## infinite-layer CaCuO2, +1% isotropic strain within the (100) plane
GGA-PBEsol results
lowest zone-center optical phonon frequency (negative if imaginary): 100.2 cm-1

## tetragonal MgScPt [I4mm]
PET-OMat-S (machine-learned potential) results
lowest zone-center optical phonon frequency (negative if imaginary): 138.9 cm-1

## trigonal ZnHg5S2Te4 [P3m1]
GGA-PBEsol results
lowest zone-center optical phonon frequency (negative if imaginary): 14.55 cm-1

## orthorhombic ordered Mg0.75Cd0.25O [Pmmm], +1.5% strain applied along the [100] axis
r2SCAN+D3(BJ) results
lowest zone-center optical phonon frequency (negative if imaginary): 117.2 cm-1
mean clamped-ion dielectric constant: 3.564
polarization-averaged long-wavelength refractive index: 1.888